Simulation summary

Q: What does GGA-PBEsol give for rhombohedral titanium ruthenium phosphide (Ti2Ru3P2) (R3m)?
A: The K0 is 231 GPa.

Q: What does MACE-MPA-0 (machine-learned potential) give for orthorhombic tantalum vanadium silicide (TaV2Si6) (C222)?
A: The K0 is 214 GPa.